First-principles data

Within Tersoff (force field), GeSi2 (space group I4_1/amd) ((001)-plane biaxial strain: +1.6%) is found to have an atomic volume of 21.2 Å³/atom. NbCuZn (space group Cmcm) was studied in MACE-MPA-0 (machine-learned potential), where its atomic volume equals 15.0 Å³/atom. Within LDA, ScIrCoIn (space group F-43m) is found to have an atomic volume of 15.1 Å³/atom. Within LDA, Hf2WGa3 (space group R-3m) (lattice fixed to that of Hf2WAl3) is found to have an average DOS within approximately ±0.2 eV of the Fermi level of 0.547 states/eV per atom. PN2F5 (space group Immm) was studied in HSE06+D3(BJ) (remark: without LO-TO splitting), where its highest-frequency Γ mode without LO–TO splitting equals 2477 1/cm. Within r²SCAN, LiGaC (space group F-43m) (remark: doubtful: two programs disagree under PBEsol) is found to have an orientation-averaged phonon thermal conductivity at 300 K of 38.10 W m⁻¹ K⁻¹ and a κl,avg (300 K, no isotope scattering) of 48.25 W m⁻¹ K⁻¹. Within PET-MAD-S 1.6 (machine-learned potential), BaCaIn2Al2Te8 (space group P422) is found to have an atomic volume of 35.8 Å³/atom. Within r²SCAN, BaTiP2S8 (space group P-3) (remark: doubtful) is found to have an ε(0) of 25.5. MgBeHg2Te4 (space group I-42m) was studied in HSE06, where its formation energy from the elements equals -0.49 eV atom⁻¹. Within PBEsol, Al3AsSb2 (space group P-3m1) (remark: without LO-TO splitting) is found to have a highest-frequency Γ mode without LO–TO splitting of 281 1/cm. Au2In2TeSe3 (space group P1) was studied in r²SCAN, where its average high-frequency dielectric constant equals 8.145 and its zero-frequency electronic refractive index (directional average) equals 2.854. SrCaHgP2 (space group Cmc21) was studied in EV93, where its calculated band-gap energy equals 0.94 eV. Within TASK, Cu2CdSiSe3Te (space group Cm) is found to have a calculated band-gap energy of 1.26 eV. Within HSE06+D3(BJ), HfTeSe2S2 (space group P-1) is found to have a calculated lowest direct band-gap energy E_dir of 1.202 eV. Within PBEsol, B6Ge (space group R-3m) is found to have an elastic stiffness coefficient c33 of 238.7 GPa, an elastic stiffness coefficient c44 of 45.24 GPa, a Poisson's ratio (Voigt–Reuss–Hill average) of 0.298, a polycrystalline P-wave velocity of 8.748 km/s, a transverse elastic wave velocity in the polycrystal of 4.694 km/s and an elastic Debye temperature θD of 739.3 K. Within HSE06, ZrTi2CuN (space group P4/mmm) is found to have an atomic volume of 14.5 Å³/atom. Sc10CuAu (space group I4/mmm) was studied in HSE06, where its calculated band-gap energy equals 0.00 eV. Within PET-OMat-S (machine-learned potential), GaAl2P3 (space group I-4m2) (at 0.5 GPa) is found to have an atomic volume of 20.8 Å³/atom. RbLi2SbBr6 (space group R-3) was studied in vdW-DF-cx, where its formation energy from the elements equals -1.65 eV atom⁻¹. SnPbSi2CGe3 (space group Cm) was studied in r²SCAN, where its density equals 5.758 g/cm3, its mean NN distance equals 2.240 angstrom, its lattice parameter along the a axis equals 13.26 angstrom, its b-axis length equals 3.931 angstrom, its cell parameter along the c axis equals 6.861 angstrom and its angle between the a and c axes of the conventional cell equals 99.25 deg. Within PBEsol, SrCaY2Au4Zn4 (space group C2/m) ((001)-plane biaxial strain: -2.4%) (remark: doubtful: the average over energy may be far from the value at the Fermi level itself, and can even change the other way) is found to have an average DOS within approximately ±0.4 eV of the Fermi level of 0.611 states/eV per atom. Within HSE06, RbK2AgO2 (space group I4/mmm) is found to have a calculated band-gap energy of 2.64 eV. AgCuCdGeSe4 (space group I-4) was studied in PET-OMAD-S+D3(BJ) (machine-learned potential), where its G_VRH equals 17.00 GPa, its aggregate Young's modulus Y (VRH) equals 46.93 GPa, its elastic stiffness coefficient c11 equals 81.58 GPa, its elastic stiffness coefficient c12 equals 60.95 GPa, its elastic stiffness coefficient c13 equals 57.91 GPa and its elastic stiffness coefficient c33 equals 73.04 GPa. PdAu (space group Cm) was studied in AM05, where its average DOS within approximately ±0.4 eV of the Fermi level equals 0.970 states/eV per atom.